DFT results

[TPSS] Ni2Ge (P-62m): calculated band gap = 0.00 eV
[HSE06] magnesium cyanamide (MgCN₂) (R-3m), -1% biaxial strain in the (11-20) plane: calculated band gap = 5.20 eV